β-Si$_{3}$N$_{4}$(0001) with a mixed termination of 6.0 NH$_{2}$ nm⁻² and 6.0 NH nm⁻², etch step (*N)2(*NH)Si(OH) + H2O(g) + H2O(g) → (*N)(*NH)Si(OH)2 + *NH + H2O(g) (H2O breaking the Si-N back bond (to *N), with a second H2O as the proton's relay), cell area 1.50 nm²; r2SCAN+rVV10; ΔZPE‡ (relative to the adsorbed state) 0.02 eV; change in zero-point energy from the separated reactants to the transition state 0.22 eV; ZPE contribution to E$_{coads}$ of both molecules before reaction 0.20 eV; zero-point energy correction to the reaction energy from separated reactants to separated products 0.12 eV
a-SiO$_{2}$, surface OH number density = 4.1 per nm², etch step (*O)3Si(OH) + HF(g) + HF(g) → (*O)3SiF + HF(g) + H2O(g) (HF replacing OH, with a second HF as the proton's relay), site with one Si atom initially bonded to four O atoms (1.59, 1.61, 1.64, 1.65 Å), 1.45 nm² surface cell; r2SCAN+rVV10 (remark: one patch of a glass that a learned potential made; one site of one small amorphous model; the surface is metastable, as it has a lower form); zero-point energy correction to the activation barrier, relative to the adsorbed state 0.00 eV; zero-point vibrational energy correction to the TS energy, with separated reactants as the zero of energy 0.16 eV; zero-point correction to the joint adsorption energy of both molecules before they react 0.17 eV; zero-point energy correction to the reaction energy, from separated reactants to separated products 0.00 eV